diffusion of the Ti self-interstitial along the coincidence interface of C54 TiSi2(001) with Si-terminated 3C-SiC(111), SiC strained 1.6% and 1% to fit a 3:7 ratio of surface cells at 10.7° rotation, in the setting with a shortest and c longest | DFT (r2SCAN) (remark: this method missed its lab check; an idealized interface) | segregation energy of the defect from the TiSi₂ lattice interior (negative = trapped at the boundary) -1.96 eV
diffusion of the interstitial H along the coincidence interface of C54 TiSi2(001) with Ru(0001), matched at 1:3 surface cells, rotated by 29.9°, Ru strained by 2% and 1.4%, with a the shortest axis and c the longest | RPBE (remark: the same calculation in r2SCAN missed its lab check; an idealized interface; the defect probably lies lower away from the interface) | segregation energy of the defect from the TiSi₂ lattice interior (negative = trapped at the boundary) -0.11 eV
diffusion of the pair of substitutional Cl and a vacancy on Si sites along the (131) twin boundary in C54 TiSi2, a < b < c | DFT (r2SCAN) (remark: not checked against measurements) | segregation energy of the defect from the TiSi₂ lattice interior (negative = trapped at the boundary) -1.52 eV